Calculated properties

the aqueous cleavage of the Si-C bond of Si(OH)3-CH3 (a cluster model of a low-k organosilicate) by HF, 4 further explicit waters, etchant at 1 mol/L, a second alternative to the lowest path found, dissociative path | PBE0-D3(BJ)/SMD//B3LYP-D4 (remark: this method missed its lab check; rough, as a constrained structure stands in for a saddle) | overall free-energy barrier ΔG‡ (25 °C, largest climb from the reactants or any earlier minimum): 173.7 kJ/mol
4H-silicon carbide, substitutional beryllium impurity at the silicon site paired with a substitutional scandium impurity at the silicon site, 4H polytype, charge 0, spin 1/2, on the quasi-cubic site of Si and the quasi-cubic site of Si, about C1 symmetry, nucleus: Sc with 5 C at 2.12 to 2.91 Å, part of the defect, 3.79 Å from the atom with the most spin | DD-PBE0 on HSE06 geometries | Voronoi spin population of the atom: 0.030 electrons